Compound & Space group & Case & Method & Lowest zone-center optical phonon frequency (negative if imaginary) [cm-1] \\
\hline
orthorhombic ordered Ga$_{0.5}$Al$_{0.5}$P$_{0.5}$Sb$_{0.5}$ & Pmm2 & (010) plane strained biaxially by +2%, remaining dimensions unchanged & r²SCAN & 86.40 \\